Formula  Symmetry  Case  measured  Theory  Calculated band gap [eV]
monoclinic InAl2GaAsSb3  Pm  -  -  SCAN0  1.54
trigonal NbWSe2Te2  P3m1  -  -  SCAN+rVV10  0.00
rutile VO2  P4_2/mnm  2.5 GPa  VO2 (P21/c) at ambient pressure: band gap = 0.6 eV (298 K)  DFT (r2SCAN)  0.00
rock-salt GaTe  Fm-3m  -3% uniaxial strain parallel to [111]  unstrained GaTe (C2/m): band gap = 1.66 eV (298 K)  DFT (r2SCAN)  0.00
tetragonal YGa2AlAs4  I-42m  -  -  r2SCAN+SOC  1.04
rhombohedral InBPSb  R3m  -0.5% uniaxial strain parallel to [0001]  -  hybrid DFT (HSE06)  1.10
orthorhombic FeAs2O  Pmc2_1  -3.6% uniaxial strain parallel to [100]  -  HSE06+D3(BJ)  1.83
rhombohedral In4As3Sb  R3m  -1.5% (0001) biaxial strain, out-of-plane dimension fixed  -  DFT (PBEsol)  0.00